Computed values

Task: estimate the r2SCAN meta-GGA result for AsO<sub>13</sub>Pb<sub>4</sub>Sn<sub>2</sub>Ta in P2<sub>1</sub> (temperature: 500).
Answer: lattice thermal conductivity κ<sub>L</sub> in the c direction at 500 K from the phonon BTE with the r2SCAN functional 1.08 W/m-K